DFT results

PET-OMAD-S (machine-learned potential) gives rhombohedral GaAl3SbAs3 in R3m (under uniaxial strain of -3.6% in the [1-100] direction) a cell volume per atom of 23.8 Å³/atom.